r²SCAN run on O at the asymmetric 35.4° grain boundary (1 -4 1)/(-11 -4 5) (Σ27) in bcc Mo, lowest arrangement found, 1.58 solute atoms per nm² (remark: not checked against measurements; the solute changed the boundary's structure) finished: segregation energy from its most stable site in bulk Mo, mean per solute atom (negative if bound) = -2.63 eV